A Ga atom (bonded to 4 O; 2.79 Å from the defect) at an O vacancy holding one H (charge +1; as H on metal; the missing O was bonded to 1 In and 2 Ga; nearest metals In at 2.0 Å, Ga at 2.7 Å, Ga at 2.9 Å, Zn at 3.2 Å and Zn at 3.3 Å) in underdense amorphous InGaZnO4 of density 4.75 g/cm³ was studied in LAK on r²SCAN geometries (remark: such values missed their lab check; a learned potential made the glass; includes a lasting rearrangement of the glass), where its nuclear quadrupole coupling constant C_Q of ⁷¹Ga equals 30.8 MHz.